DFT results

Within r2SCAN+D3(BJ), Cu2ScAlCl8 in C2 is found to have a mean high-frequency relative permittivity of 3.295 and a long-wavelength index of refraction (isotropic average) of 1.815.